First-principles data

* Ga2Al2AsSb3 (space group Pmm2), neutral As-on-Ga antisite (next to 2 As and 2 Sb), 32-atom cell, from the pure elements: r2SCAN+SOC (remark: doubtful: it includes the strain energy of another functional's geometry) formation enthalpy 1.57 eV
* Zr₄C₃P (space group P6₃/mmc), neutral C monovacancy (site 1 of 2), 48-atom cell, chemical potentials of the pure elements: DFT-r2SCAN formation enthalpy 1.83 eV
* CrGaAl2 (space group I4/mmm), neutral Ga-on-Cr antisite, 32-atom cell, from the pure elements: optB88-vdW (remark: doubtful: it includes the strain energy of another functional's geometry) formation enthalpy 1.73 eV
* Mg₂CdZn₃O₆ (space group Pm), neutral Mg monovacancy (site 1 of 2), 24-atom cell, chemical potentials of the pure elements: DFT (LDA) (remark: doubtful: it includes the strain energy of another functional's geometry) formation enthalpy 8.45 eV
* RbKAuP (space group Ama2), neutral Au-on-K antisite, 32-atom cell, chemical potentials of the pure elements: DFT-PBEsol formation enthalpy 0.70 eV
* Sc3PtC (space group Imma), neutral Pt vacancy, 30-atom cell, from the pure elements: DFT-HSE06 (remark: doubtful: it includes the strain energy of another functional's geometry) formation enthalpy 3.18 eV
* Sc4SnBiN2 (space group P-6m2), neutral Sn-on-Sc antisite (site 1 of 2), 32-atom cell, from the pure elements: r2SCAN+SOC (remark: doubtful: it includes the strain energy of another functional's geometry) formation enthalpy 4.41 eV
* LaRhSn₅ (space group P4/mmm), neutral Sn monovacancy (12-fold site), 28-atom cell, chemical potentials of the pure elements: r2SCAN+SOC (remark: doubtful: it includes the strain energy of another functional's geometry) formation enthalpy 0.11 eV
* Ge₂BiInTe₅ (space group P3m1), neutral Te monovacancy (site 4 of 5), 36-atom cell, chemical potentials of the pure elements: rVV10 formation enthalpy 1.30 eV
* TiCrAs (space group P6̄2m), neutral As-on-Ti antisite, 27-atom cell, chemical potentials of the pure elements: DFT-r2SCAN (remark: doubtful) formation enthalpy 2.58 eV
* In₇N₂PAs₄ (space group Imm2), neutral As monovacancy (site 4 of 4), 28-atom cell, chemical potentials of the pure elements: DFT-HSE06 (remark: doubtful: it includes the strain energy of another functional's geometry) formation enthalpy 2.15 eV
* LaYInGa (space group P4mm), neutral In-on-La antisite, 32-atom cell, chemical potentials of the pure elements: DFT (LDA) (remark: doubtful: it includes the strain energy of another functional's geometry) formation enthalpy 0.68 eV
* TaWIr₆ (space group P6̄m2), neutral interstitial H atom, 24-atom cell, chemical potentials of the pure elements: vdW-DF3-opt2 (remark: doubtful: it includes the strain energy of another functional's geometry) formation enthalpy 0.86 eV
* Mg₂AgO₆I (space group R3), neutral Mg self-interstitial, 40-atom cell, chemical potentials of the pure elements: DFT (LDA) (remark: doubtful: it includes the strain energy of another functional's geometry) formation enthalpy -3.50 eV
* Zr₃GaC₂ (space group P6₃/mmc), neutral Zr self-interstitial, 36-atom cell, chemical potentials of the pure elements: DFT-HSE06 (remark: doubtful: it includes the strain energy of another functional's geometry) formation enthalpy 1.03 eV
* ScNiNO (space group Pmmm), neutral N vacancy, 32-atom cell, from the pure elements: vdW-DF2 (remark: doubtful: it includes the strain energy of another functional's geometry) formation enthalpy 1.49 eV
* Ca₂Cu₄ZnGe₃ (space group P4̄m2), neutral Zn-on-Ca antisite, 30-atom cell, chemical potentials of the pure elements: DFT-PBEsol formation enthalpy 3.07 eV
* BaZnGa (space group Pnma), neutral Zn interstitial, 24-atom cell, from the pure elements: DFT-PBEsol formation enthalpy 1.16 eV
* Zr₂TaNbTe₈ (space group P3̄m1), neutral Zr monovacancy, 36-atom cell, chemical potentials of the pure elements: DFT-r2SCAN (remark: doubtful: it includes the strain energy of another functional's geometry) formation enthalpy 5.00 eV
* Li₃VOF₅ (space group P1), neutral F monovacancy (site 3 of 5), 30-atom cell, chemical potentials of the pure elements: MS-B86bl (remark: doubtful: it includes the strain energy of another functional's geometry) formation enthalpy 4.70 eV
* Pb₂Bi₂S₃Po₂ (space group P3̄m1), neutral S monovacancy (next to 3 Bi and 3 Pb), 36-atom cell, chemical potentials of the pure elements: DFT-HSE06 (remark: doubtful: it includes the strain energy of another functional's geometry) formation enthalpy 2.08 eV
* Y₅Co₂Cu (space group Fmmm), neutral Cu-on-Co antisite, 32-atom cell, chemical potentials of the pure elements: DFT-r2SCAN formation enthalpy -0.08 eV
* SrMg₆In₆ (space group C2/m), neutral Mg monovacancy (site 3 of 3), 26-atom cell, chemical potentials of the pure elements: r2SCAN+rVV10 (remark: doubtful) formation enthalpy 0.72 eV
* SrSiV₂O₈ (space group P3̄), neutral interstitial Cu atom, 36-atom cell, chemical potentials of the pure elements: DFT-r2SCAN formation enthalpy 2.27 eV
* Sn3Br2I4 (space group P-3m1), neutral Li interstitial, 36-atom cell, from the pure elements: MS1 (remark: doubtful: it includes the strain energy of another functional's geometry) formation enthalpy -0.29 eV
* ZnGaBi (space group F4̄3m), neutral interstitial N atom, 24-atom cell, chemical potentials of the pure elements: DFT-HSE06 (remark: doubtful: it includes the strain energy of another functional's geometry) formation enthalpy 1.84 eV
* Ga₄N₃As (space group Pm), neutral Ga monovacancy (site 7 of 8), 32-atom cell, chemical potentials of the pure elements: r2SCAN+rVV10+SOC (remark: doubtful: it includes the strain energy of another functional's geometry) formation enthalpy 1.90 eV
* TiPd₁₂Sn₃ (space group P4/mmm), neutral Pd monovacancy (site 5 of 5), 32-atom cell, chemical potentials of the pure elements: SevenNet-0 (machine-learned potential) formation enthalpy 0.84 eV
* Nb₂MoCN₂ (space group P3m1), neutral C monovacancy, 24-atom cell, chemical potentials of the pure elements: MACE-MPA-0 (machine-learned potential) formation enthalpy 0.85 eV
* Zr₂NiS₄ (space group Cm), neutral Zr-on-Ni antisite, 35-atom cell, chemical potentials of the pure elements: DFT-r2SCAN formation enthalpy 0.02 eV
* NiCuAl (space group I4mm), neutral interstitial N atom, 27-atom cell, chemical potentials of the pure elements: DFT-r2SCAN formation enthalpy 1.14 eV
* TaMoC₂ (space group P3̄m1), neutral Ta monovacancy, 36-atom cell, chemical potentials of the pure elements: DFT-r2SCAN formation enthalpy 4.34 eV